## Ta2V3Cr (space group R-3m)
AM05 results
atomic volume: 14.4 Å3/atom

## orthorhombic Mo₂SiGe₃ (space group Amm2)
r²SCAN results
formation energy: -0.17 eV atom⁻¹

## tetragonal In₄SbPBi₂ (space group I4̄), +3% biaxial strain in the (001) plane, other dimensions held
r²SCAN results
lowest Γ-point phonon frequency excluding acoustic modes (imaginary reported as negative): 37.45 cm^-1

## rhombohedral In₄Au₂Pd (space group R3̄m)
r²SCAN results
lattice parameter along the a axis: 4.337 Å
c-axis lattice parameter: 28.81 Å
calculated density: 10.19 g cm⁻³
mean distance to the closest neighbouring atom: 2.763 Å

## tetragonal InNb₂Hf₂ (space group I4/mmm)
HISS results
atomic volume: 20.3 Å3/atom

## trigonal WNbTa₂C₂ (space group P3m1)
HSE results
near-Fermi-level density of states (DOS, window half-width ≈ 0.2 eV): 0.252 states/eV per atom

## tetragonal AgCdScY (space group P4mm)
GGA-PBEsol results
bulk modulus B: 75 GPa

## orthorhombic Co₂TaTiSi₂ (space group Amm2), -3.6% biaxial strain in the (010) plane
r²SCAN results
lattice parameter along the a axis: 3.689 Å
b: 3.407 Å
c-axis lattice parameter: 12.21 Å
calculated density: 8.718 g cm⁻³
mean distance to the closest neighbouring atom: 2.489 Å
shortest Co–neighbor distance in the first coordination shell: 2.458 Å

## rhombohedral SrRaSe₂ (space group R3̄m)
SOGGA results
calculated lowest direct band-gap energy E_dir: 2.220 eV

## orthorhombic ScNaH₄ (space group Cmcm)
HSE results
remark: doubtful: it includes the strain energy of another functional's geometry
formation energy: -0.24 eV atom⁻¹

## orthorhombic RhTa (space group Pmma)
HSE results
lowest Γ-point phonon frequency excluding acoustic modes (imaginary reported as negative): 30.80 cm^-1

## orthorhombic NiIrGe₂ (space group Pmc2₁)
HSE results
calculated E_gap: 0.00 eV

## trigonal ThK₂I₆ (space group P3̄1m)
MS-B86bl results
remark: doubtful: it includes the strain energy of another functional's geometry
formation energy: -1.39 eV atom⁻¹

## rhombohedral Ag₂AuCo (space group R3m), on the lattice of PtAuAg2
HSEsol results
near-Fermi-level density of states (DOS, window half-width ≈ 0.2 eV): 0.275 states/eV per atom
spin polarisation near the Fermi level: -16.38 %
maximum spin magnetic moment on a single atom: 1.988 μ_B

## SnPbSe2 (space group P63mc)
rVV10 results
remark: doubtful: it relaxed to a cell whose proportions differ from the given one's by over 8%
formation energy: -0.37 eV atom⁻¹

## orthorhombic RhAsS (space group Pca2₁)
HSE results
calculated E_gap: 1.86 eV
experimental value: RhAsS (phase not stated): band gap 1.2 eV